Computed values

LDA on r2SCAN+rVV10 geometries gives a wurtzite-type Al₀.₇₅Y₀.₂₅N(0001) capacitor with Si-terminated CoSi₂(111) electrodes at zero bias (8 cation planes thick, ordered alloy with zigzag chains of the rarer cation, fluorite-type CoSi2 strained to fit the film, abrupt single-domain model) (remark: the same calculation in r2SCAN+rVV10 missed its lab check; an electrode reconstructed; includes any change in the interface's bonding) an electron barrier with polarization pointing away from the electrode minus that with it pointing toward the electrode of -0.49 eV.
LDA on r2SCAN+rVV10 geometries predicts that a ferroelectric o-phase (Pca21) Hf₀.₅Zr₀.₅O₂ (001) layer between two grounded Zr-terminated ZrN (111) contacts (t_FE = 8 cation layers, ordered cations, B1-ZrN strained to the FE lattice, abrupt monodomain model, P vs. cubic fluorite) (remark: the same calculation in r2SCAN+rVV10 missed its lab check; the electrode is strained by up to 6.7%; a band edge is near the Fermi level in r2SCAN+rVV10, so carriers may spill into the film; includes any change in the interface's bonding) has an electron barrier with polarization pointing away from the electrode minus that with it pointing toward the electrode of 0.50 eV.